Crystal  Symmetry  System  Method  Remark  Result
a-In–Ga–Zn–O with cation ratio In:Ga:Zn = 1:1:2  -  Zn atom (neighbours O at 1.94, 1.99 and 2.03 Å; H at 1.67 Å; nearest metal Zn at 2.69 Å; 1.67 Å from the defect) at an O vacancy with one H 2.1 Å away (charge -1; as H on metal; the missing O was bonded to 1 Ga and 3 Zn; the metals nearest to the vacant site are Ga at 1.5 Å, Zn at 1.7 Å, Zn at 1.8 Å, Zn at 2.0 Å and Zn at 3.3 Å)  DFT-r2SCAN  not checked against measurements; a learned potential made the glass; it may ionize in a larger cell; metals trap two of the electrons, and in HSE06 such forms are almost never as stable as charge +1; without the cell's charged background, about 0.2 eV higher per unit of positive charge; with the core hole its sign may differ  initial-state contribution to the Zn 1s binding energy shift from the average over Zn atoms in the defect-free film 0.30 eV; initial-state Zn 1s core-level shift (CLS) from the same atom's binding energy in the pristine structure 0.45 eV
α-AlF3(01-12) with one added AlF3 unit  -  ligand transfer F* + Hhfac → hfac* + HF, which hands hfac to the added Al atom (originally bonded to 5 F), 1.92 nm² cell  RPBE//r2SCAN+rVV10  r2SCAN+rVV10 missed its lab check on barriers; a higher saddle may lie on the way; a lower path may exist; the barrier may be largely the molecule's release from another site  reaction barrier with respect to the adsorbed reactant 2.15 eV; saddle-point energy relative to the separated reactants 1.89 eV; energy barrier of the back reaction from the adsorbed products 0.12 eV
HfO2(001) (monoclinic, hydroxylated, bridging OH at 7.6 nm⁻²)  -  surface O atom (bonded to H and 2 Hf, and to Hf of the adsorbate; 0.2 Å above the adsorbate-free surface's top heavy atom) beside the adsorbed product of the step O-HfCl3* + H2O → O-HfCl2(OH)* + HCl (earlier: HfCl4 binds at O-H and loses Cl as HCl), coverage 0.95 per nm²  r2SCAN+rVV10  the product may have lower forms  oxygen–hydrogen bond length 0.97 angstrom; min. O-Hf bond distance 2.20 angstrom; longest O–Hf bond 2.46 angstrom; r(O_surf–Hf_ads) 2.14 angstrom
In-Ga-O in the amorphous phase (In:Ga at. ratio 2:1)  -  In atom (bonded to 4 O; to 6 O without the defect; 2.73 Å from the defect) at an O vacancy (charge +2; the missing O was bonded to 4 In; nearest metals In at 2.2 Å, In at 2.4 Å, In at 2.6 Å, In at 2.7 Å and In at 3.5 Å)  HSE06 on r2SCAN geometries  such values missed their lab check, which had only other elements; a learned potential made the glass; the sign means little, as η is near 1  ¹¹⁵In nuclear quadrupole coupling constant (C_Q) 436 MHz
4H-carborundum  -  pair made of a Cl-for-C substitution and a vanadium-for-Si substitution, on the quasi-cubic site of C and the quasi-cubic site of Si, net spin 3 μB at charge +1 and 2 μB at charge 0  HISS + one-dimensional multiphonon theory with HSE06 coupling  the spin is unsure; a lower electronic state was found; near or past the s-wave limit, so it only shows fast capture; such values missed their lab check badly, and real capture can be far faster  direct multiphonon electron capture cross-section at 300 K, charge state +1 1.5e-13 cm²
aqueous HF cleavage of the Si-O bond of Si(OH)2-O in a Si(OH)2O(SiH2O)3 ring cluster for SiO2  -  3 further explicit waters, etchant at 1 mol/L, associative path  B3LYP-D4/C-PCM  this method missed its lab check  Gibbs free energy at 25 °C of the upper point relative to the lower point (points taken from the ωB97M-V barrier) 70.8 kJ/mol
β-Si3N4(0001) surface terminated with 6.0 NH2 and 6.0 NH per nm²  -  loss peak (mostly the N-H stretch of weakly hydrogen-bonded NH bonded to two Si) in the infrared difference spectrum (after less before, reacting groups only, field normal to the surface, 20 cm-1 line width) of the step N-HfCl3* + NH3 → N-HfCl2(NH2)* + HCl (earlier: HfCl4 binds at N-H and loses Cl as HCl), 1.5 nm² cell  r2SCAN+rVV10  such values missed their lab check in r2SCAN+rVV10; the product may have lower forms  harmonic vibrational wavenumber ν̃ 3492 cm^-1
Cu in place of one N atom 2.1 Å below the TiN(100) surface  -  -  BEEF-vdW on rescaled rev-vdW-DF2 geometries  the same calculation in rev-vdW-DF2 missed its lab check on pure metals  E_sub(Cu_N), references solid Cu and gaseous NH3 − 3/2 H2 5.35 eV
polar orthorhombic (Pca21) Hf0.5Zr0.5O2 with Er on 6.25% of the cation sites and compensating vacancies on 1.56% of the O sites  -  clamped to the polar phase's (111) plane at -2% biaxial strain, in its own lowest orientation, one quasi-random Hf15Zr15Er2O63 cell  r2SCAN+rVV10  -  unit-cell volume per cation site 33.13 Å³; half the trace of the in-plane stress tensor (tensile positive) -7.8 GPa
aqueous In-P scission with HBr as the etching species (In(OH)2(H2O)-PH2 cluster for InP)  -  3 further explicit waters, etchant at 1 mol/L, its parts already together, a path on which the metal first binds the new group  r2SCAN-D4/SMD//B3LYP-D4  this method missed its lab check; the change with temperature is unreliable; the metal has fewer neighbors than in many solids, so may react far more easily than its film; the metal may hold too few waters; ωB97M-V's barriers on metals are below measured ones  log10 of the reaction rate per bond in 1/s from the Eyring equation at 80 °C with the preassociated etchant complex at 1 M 1.3
missing O atom near the interface of a HfSiO4 film on Si(001)  -  0.9 Å into the amorphous HfSiO4 from interface 1, the upper (001) face of Si against HfSiO4, total charge 0, reaction: Si-Si + H2 → Si-H + H-Si  r2SCAN+rVV10 + transition-state theory with a kT/h prefactor  one path at one site in one model; not checked against measurements  log10 kf (kf in s⁻¹, ZPE-corrected) at 125 °C -5.0; log10 kf (kf in s⁻¹, ZPE-corrected) at 400 °C 2.5; log10(k_rev/s⁻¹) with zero-point energy correction at 125 °C -10.5; log10(k_rev/s⁻¹) with zero-point energy correction at 400 °C -0.7
oxidative addition Pt(CH3)2(CO)(g) + SiH2Cl2(g) → Pt(SiH2Cl)(CH3)2Cl(CO)(g)  -  -  r2SCAN-D4//ωB97X-D3(BJ)  the same calculation in ωB97M-V missed its lab check on transition metals' reaction enthalpies  H(products) − H(reactants) at 298 K -41.3 kJ/mol
aluminium (Al)  No. 225  pair of substitutional Mn and Ti atoms on the Al sublattice, 108-site supercell, 2.89 Å apart, on lattice sites 2.82 Å apart, sharing 4 host neighbours, antiparallel moments  RPBE on rescaled r2SCAN geometries  the same calculation in r2SCAN missed its lab check on indium's pairs in Cu and Ag  binding energy Eb (positive values indicate an attractive interaction) -0.088 eV
hydroxylated α-Al2O3(0001), with 15.3 bridging OH per nm²  -  band of the bend of CH bonded to two C (the 5th highest in wavenumber of 9 such; 2 modes per cell) at the reacting site after the step O-H* + SiPh(OMe)3 → O-SiPh(OMe)2* + MeOH, 1.4 nm² cell  DFT-PBEsol  such values missed their lab check in r2SCAN+rVV10; the product may have lower forms  intensity-weighted mean harmonic frequency 968 cm^-1
α-cristobalite SiO2(101) surface with 4.9 single silanol groups per nm²  -  band of the O-H stretch of OH bonded to Si (one mode per cell) at the reacting site after the step O-HfI3* + NH3 → O-HfI2(NH2)* + HI (earlier: HfI4 binds at O-H and loses I as HI), 1.6 nm² cell  r2SCAN+rVV10  such values missed their lab check in r2SCAN+rVV10; the product may have lower forms  harmonic vibrational wavenumber ν̃ 3826 cm^-1; Morse estimate of the anharmonic vibrational wave number 3640 cm^-1; harmonic frequency with H replaced by D 2786 cm^-1
hafnium(IV) silicate (HfSiO4)  No. 141  B_Si–F_O pair, charge -1, spin 1/2, about Cs symmetry, nucleus: O with 1 Si at 1.65 Å and 2 Hf at 2.08 to 2.25 Å, 2.85 Å from the atom with the most spin, mean of 2 alike  DFT-HSE06  this charge is never the stable one  isotropic part of the ¹⁷O hyperfine tensor -49.4 MHz; A_dip(¹⁷O) (A∥ = A_iso + 2A_dip) -6.70 MHz; electric quadrupole interaction constant eQV_zz/h of O-17 3.04 MHz; EFG asymmetry parameter η 0.86; local spin population from Voronoi analysis 0.053 electrons; s-orbital spin population in the atom's PAW sphere 0.005 electrons
a-In–Ga–Zn–O with cation ratio In:Ga:Zn = 1:4:1  -  O atom (bonded to 3 Ga; 2.78 Å from the defect) at an O vacancy (charge 0; the missing O was bonded to 3 Ga; nearest metals Ga at 1.5 Å, Ga at 1.6 Å, Ga at 2.6 Å, Ga at 3.5 Å and Zn at 3.5 Å)  LAK on r2SCAN geometries  such values missed their lab check; a learned potential made the glass  ¹⁷O C_Q 5.65 MHz
bare (111)-oriented platinum surface  -  Ti atom (in Cl2Ti; bonded to 2 Cl, and to 4 Pt of the surface) of the adsorbed product of the step TiCl3* → TiCl2* + Cl* (earlier: TiCl4 dissociates at its bond to Cl), coverage 0.94 per nm²  r2SCAN ΔSCF on r2SCAN+rVV10 geometries  its lab check passed, but had no case like this; the program warned about the relaxation's electronic state; its calibration, in a metal, may not carry over; the product may have lower forms; less sure for a transition metal in a compound  Ti 2p3/2 BE (vs. EF, one-point calibration to experiment) 455.19 eV
GaAs(110) (clean surface)  -  F atom (in FN; bonded to N) of reacted NF3 (split into FN (on As and Ga) and 2 × F (on Ga)), coverage 0.74 per nm²  PBEsol ΔSCF on r2SCAN+rVV10 geometries  its lab check passed, but had no case like this; other products may be lower; less sure, as electrons probably drifted into a level that the hole pulls down  F 1s binding energy (referenced to the vacuum level of the adsorbate-free surface, calibrated to one measured line) 690.01 eV
zinc-blende GaP  F-43m  Ti on Ga's site, net spin 0 μB at charge +1 and 1 μB at charge 0  DD-r2SCAN  such values missed their lab check  relaxation energy in charge state +1, from the equilibrium geometry of charge state 0 0.14 eV; Huang–Rhys factor in charge state +1, starting from the geometry of charge state 0 4.8; accepting-mode phonon energy ħΩ for charge state +1, along the +1/0 configuration coordinate 28 meV; relaxation energy in charge state 0, from the equilibrium geometry of charge state +1 0.14 eV; Huang–Rhys factor in charge state 0, starting from the geometry of charge state +1 4.8; accepting-mode phonon energy ħΩ for charge state 0, along the +1/0 configuration coordinate 28 meV
ditantalum silicide (Ta2Si)  No. 140  self-supporting film (orientation (101), thickness 1.76 nm), 27 atomic layers, both faces Ta-terminated and cut 0.34 Å above the next Si layer  RPBE on rescaled r2SCAN geometries  -  N(EF) 0.681 states/(eV atom)
reactant complex (RC) of the protolysis GeH2(OH)2(g) + H2O(g) → GeH(OH)3(g) + H2(g)  -  singlet  r2SCAN-D4//ωB97X-D3(BJ)  not checked against measurements  ΔH(298 K) relative to separated reactants -30.7 kJ/mol
GeH4 adsorbed on bare Ti(0001)  -  coverage 0.84 per nm², reacted: split into GeH (on Ti) and 3 × H (on Ti), 3 Ge-H bonds opened  rev-vdW-DF2  the program warned about an electronic state  closest bonding distance of adsorbate Ge to surface Ti 2.54 angstrom
bare cubic TaN(100), distorted  -  I atom (bonded to Hf, and to Ta of the surface; one of 4 alike) of intact adsorbed HfI4, coverage 0.65 per nm²  r2SCAN on r2SCAN+rVV10 geometries  the thin slab distorts; the surface is metastable, as it has a lower form  Bader effective charge of iodine in the ground state -0.57 e; Bader charge on core-ionised I, counting the hole's positive charge -0.05 e; increase in the adsorbate's Bader electron population with the core hole (an overestimate of the charge transfer) 0.67
Zn-for-Ga substitution at the (21-30) 180° domain wall of wurtzite-structure GaN  -  an IDB* with a kink every 2½ cells, whose step moves those kinks, charge -1, one defect per 87 Å² of wall  r2SCAN+rVV10  not checked against measurements; uncorrected for its images' field, which can attract the wall  energy of attraction between the defect and the domain wall (negative if they repel) 0.051 eV; absolute difference in defect energy between the two domains 0.000 eV
Si on W's site in amorphous W39Si23N38  -  mean over sites  DFT-r2SCAN  a learned potential made the glass  electrons lost by Si according to Bader charge analysis 0.83 e; V_Bader(Si) 11.8 Å³; local magnetic moment of Si 0 μ_B; minimum interatomic distance to Si 1.81 angstrom
hafnium zirconate (HfZrO4)  No. 7  F_O–La_Zr pair, polar orthorhombic phase, Hf and Zr in alternate (001) planes, charge +1, spin 1/2, on the O site with 2 Hf and 1 Zr at a mean 2.11 Å, about C1 symmetry, nucleus: Hf with 7 O at 2.02 to 2.27 Å, 4.02 Å from the atom with the most spin  PBEsol on HSE06 geometries  a lower, rearranged state exists; the isotropic part lacks core polarization  isotropic component of the ¹⁷⁷Hf hyperfine tensor 8.54 MHz; axial part (A∥ − A_iso)/2 of the ¹⁷⁷Hf hyperfine tensor 5.38 MHz
MoI4* → MoI3* + I* on Mo(110) already carrying 14.3 × 10¹⁴ Al adatoms/cm²  -  1.12 nm² cell  rev-vdW-DF2  -  stretched Mo-I bond length in the TS geometry (bond breaking) 3.73 angstrom; abs(ν_imag) at the TS, rigid slab 41 cm^-1; net QTAIM charge on the adsorbate in the transition state -2.95 e; ZPE correction to Ea,fwd -0.01 eV
a rearranged form of bare C54-TiSi2(001), after adsorbing 3.8 O per nm²  -  1.57 nm² cell  r2SCAN+rVV10  a rebuilt layer, which a real surface needn't reach  Φ 4.54 eV; work function shift with respect to the unmodified surface 0.04 eV
otherwise clean Si(001)-2×1  -  reaction SiHCl2* → SiCl2* + H* (decomposition of an adsorbed fragment; the group's H moves to a surface Si atom that is three or more bonds from its site, and its Si atom bonds to a surface Si atom that is bonded to its site) at neighbouring atoms of two dimers in one row (Si-SiHCl2 and Si-H), 2.36 nm² cell  r2SCAN+rVV10  the reference surface isn't in its lowest form; the reference surface relaxed to a lower form  d(H–Si) at the TS (bond formed) 1.85 angstrom; TS distance between the two Si atoms that become bonded 2.60 angstrom; transition-state interatomic distance of the Si–H bond broken in the reaction 1.80 angstrom; lower bound on the imaginary frequency of the transition state 623 cm^-1
zinc monoselenide (ZnSe)  No. 216  In substituting for Zn at the Zn core of a 30° Shockley partial, Burgers vector 1/6⟨112⟩, line along ⟨110⟩, glide plane (111), core structure: glide set, unreconstructed, one defect per 16.0 Å of line  DFT-r2SCAN  this method missed its lab check in Si; only the best place tried, as it's hardly bound or is repelled; includes the potential of a charged line, which depends on the cell  segregation energy from the bulk (charge state +1) to the dislocation core (charge state -1), Fermi level at mid-gap, sign chosen so that positive means attraction 0.01 eV
O interstitial in 2:1:2 (In:Ga:Zn) amorphous In-Ga-Zn oxide  -  at a site where it rests at charge 0 as a peroxide ion, with O bonded to Ga at 2.12 Å, In at 2.23 Å, and O bonded to Ga at 1.94 Å, Zn at 1.97 Å  DFT-HSE06  a learned potential made the glass; not checked against measurements, and a related check on crystals missed; one site in one model  trap level Et − Ev (0/2-) 1.41 eV